CsK5As2 (P3m1), on the lattice of CsK5P2 by GGA-PBEsol → bulk modulus K 18 GPa
Sn₂MnSe₃S₃ (Cm, #8) by rVV10 → bulk modulus K 35 GPa
TiNb₂WC₄ (R3m, #160) by GGA-PBEsol → bulk modulus K 323 GPa
Sc₂FeAl₄Si₂ (I4/mmm, #139) by HSEsol → bulk modulus K 112 GPa
SrCd₂P₂ (P-3m1, #164) by r²SCAN → bulk modulus K 60 GPa
Ni₉ZnP₂ (P4/mmm, #123) by GGA-PBEsol → bulk modulus K 224 GPa
CuInSbSe₄ (Imma, #74) by r²SCAN → bulk modulus K 64 GPa
Rb₄CdAs₂ (R-3m, #166) by HSE → bulk modulus K 14 GPa